Calculated properties

At the DD-RSH-CAM with spin-orbit coupling level, inverse spinel SnZn2O4 (space group P4_122, no. 91) shows a computed DD-RSH-CAM minimum direct gap minus fundamental gap of 0.02 eV. According to r2SCAN+rVV10, AgLaOSe (space group P4/nmm, no. 129) has a net magnetization of 0.0 μB per atom. At the r2SCAN level, a Nb2B3(131) slab (space group Cmcm, no. 63) shows a γ_surf of 2.5 J/m^2. At the r2SCAN+rVV10 level, AgC2N3 (space group P3_121, no. 152) shows a theoretical density of 3.60 g/cm3, an energy above the convex hull of competing phases of 411 meV/atom and an energy of cohesion of 5.11 eV atom⁻¹.